First-principles data

In2GaAl3P6 (C222)
functional: BEEF-vdW
calculated band gap: 1.81 eV

trigonal Sn2CuNiCo (P3m1, #156), ε_biax = -2% in the (11-20) plane
functional: r2SCAN
calculated band gap: 0.00 eV